Formula	Space group	Functional	Result
KGaBr3	P21/m	r2SCAN+rVV10	avg. Bader charge (K) 0.85 e; avg. Bader charge (Ga) 0.99 e; avg. Bader charge (Br) -0.61 e
Ta7Mo	Cmmm	DFT (r2SCAN)	avg. Bader charge (Ta) 0.09 e; avg. Bader charge (Mo) -0.60 e
CuGaTeSe	Cc	r2SCAN+rVV10	avg. Bader charge (Cu) 0.31 e; avg. Bader charge (Ga) 0.86 e; avg. Bader charge (Te) -0.44 e; avg. Bader charge (Se) -0.73 e
Sc3Zr2Al3	Immm	DFT (r2SCAN)	avg. Bader charge (Sc) 1.23 e; avg. Bader charge (Zr) 0.20 e; avg. Bader charge (Al) -1.37 e
Y2Pd2Sn	Immm	DFT (r2SCAN)	avg. Bader charge (Y) 1.68 e; avg. Bader charge (Pd) -1.29 e; avg. Bader charge (Sn) -0.78 e
InCr4Se8	F-43m	DFT (r2SCAN)	avg. Bader charge (In) 1.15 e; avg. Bader charge (Cr) 1.25 e; avg. Bader charge (Se) -0.77 e
Tl3Ac2PuS6	C2/m	r2SCAN+rVV10	avg. Bader charge (Tl) 0.59 e; avg. Bader charge (Ac) 2.05 e; avg. Bader charge (Pu) 1.82 e; avg. Bader charge (S) -1.28 e
Ba4WN4I2	P21	r2SCAN+rVV10	avg. Bader charge (Ba) 1.44 e; avg. Bader charge (W) 2.25 e; avg. Bader charge (N) -1.62 e; avg. Bader charge (I) -0.78 e
Sc4RhZn2Ga	R-3m	DFT (r2SCAN)	avg. Bader charge (Sc) 1.48 e; avg. Bader charge (Rh) -2.17 e; avg. Bader charge (Zn) -1.09 e; avg. Bader charge (Ga) -1.58 e
BaAl2Si2O8	P-3m1	DFT (r2SCAN)	avg. Bader charge (Ba) 1.73 e; avg. Bader charge (Al) 2.58 e; avg. Bader charge (Si) 3.34 e; avg. Bader charge (O) -1.70 e
Gd3Ni2	C2/m	DFT (r2SCAN)	avg. Bader charge (Gd) 0.97 e; avg. Bader charge (Ni) -1.46 e
LaPd7	Fm-3m	DFT (r2SCAN)	avg. Bader charge (La) 1.44 e; avg. Bader charge (Pd) -0.21 e
Ra2CeO4	Pbam	DFT (r2SCAN)	avg. Bader charge (Ra) 1.57 e; avg. Bader charge (Ce) 2.29 e; avg. Bader charge (O) -1.36 e
Zr3Ag2	I4/mmm	DFT (r2SCAN)	avg. Bader charge (Zr) 0.50 e; avg. Bader charge (Ag) -0.75 e
K2ZnPu3O12	P-1	r2SCAN+U	avg. Bader charge (K) 0.92 e; avg. Bader charge (Zn) 1.48 e; avg. Bader charge (Pu) 2.77 e; avg. Bader charge (O) -0.97 e
RbNdW2O8	C2/c	DFT (r2SCAN)	avg. Bader charge (Rb) 0.88 e; avg. Bader charge (Nd) 2.31 e; avg. Bader charge (W) 3.07 e; avg. Bader charge (O) -1.17 e
Cs2Rb2CdAs2	R-3m	r2SCAN+rVV10	avg. Bader charge (Cs) 0.69 e; avg. Bader charge (Rb) 0.73 e; avg. Bader charge (Cd) -0.06 e; avg. Bader charge (As) -1.39 e
La4NiCo3O12	P-1	r2SCAN+U	avg. Bader charge (La) 2.16 e; avg. Bader charge (Ni) 1.36 e; avg. Bader charge (Co) 1.63 e; avg. Bader charge (O) -1.24 e
K2In2B2P4O16(OH)2	P-1	DFT (r2SCAN)	avg. Bader charge (K) 0.89 e; avg. Bader charge (In) 2.13 e; avg. Bader charge (H) 0.62 e; avg. Bader charge (B) 2.46 e; avg. Bader charge (P) 3.89 e; avg. Bader charge (O) -1.54 e
V4CoRu5	P4/mmm	DFT (r2SCAN)	avg. Bader charge (V) 1.14 e; avg. Bader charge (Co) 0.20 e; avg. Bader charge (Ru) -0.95 e
Y5Si4	Pnma	DFT (r2SCAN)	avg. Bader charge (Y) 1.52 e; avg. Bader charge (Si) -1.90 e
ScPd9Ag2	P4/mmm	DFT (r2SCAN)	avg. Bader charge (Sc) 1.67 e; avg. Bader charge (Pd) -0.22 e; avg. Bader charge (Ag) 0.16 e
Sc2PtSi2	Immm	DFT (r2SCAN)	avg. Bader charge (Sc) 1.54 e; avg. Bader charge (Pt) -2.02 e; avg. Bader charge (Si) -0.53 e
MoPd3Cu2	P4/mmm	DFT (r2SCAN)	avg. Bader charge (Mo) 0.73 e; avg. Bader charge (Pd) -0.38 e; avg. Bader charge (Cu) 0.21 e
Ba3(SeO3)2I2	C2/c	DFT (r2SCAN)	avg. Bader charge (Ba) 1.62 e; avg. Bader charge (Se) 2.01 e; avg. Bader charge (I) -0.75 e; avg. Bader charge (O) -1.23 e
RbTiSbO4	P21/m	DFT (r2SCAN)	avg. Bader charge (Rb) 0.86 e; avg. Bader charge (Ti) 2.23 e; avg. Bader charge (Sb) 1.97 e; avg. Bader charge (O) -1.27 e
La2Mg12Ag5	R-3m	DFT (r2SCAN)	avg. Bader charge (La) 1.16 e; avg. Bader charge (Mg) 1.01 e; avg. Bader charge (Ag) -2.88 e
LaRh2As2	I4/mmm	DFT (r2SCAN)	avg. Bader charge (La) 1.53 e; avg. Bader charge (Rh) -0.31 e; avg. Bader charge (As) -0.46 e
PbBOF3	P21/c	r2SCAN+rVV10	avg. Bader charge (Pb) 1.63 e; avg. Bader charge (B) 2.48 e; avg. Bader charge (O) -1.61 e; avg. Bader charge (F) -0.83 e
Mg3PdGa3Si2	P-62m	DFT (r2SCAN)	avg. Bader charge (Mg) 1.62 e; avg. Bader charge (Pd) -1.51 e; avg. Bader charge (Ga) -0.04 e; avg. Bader charge (Si) -1.61 e
C12H12CuN12	C2/c	r2SCAN+rVV10	avg. Bader charge (Cu) 1.08 e; avg. Bader charge (C) 0.40 e; avg. Bader charge (N) -0.60 e; avg. Bader charge (H) 0.11 e
LaCu4	I-4m2	DFT (r2SCAN)	avg. Bader charge (La) 1.45 e; avg. Bader charge (Cu) -0.36 e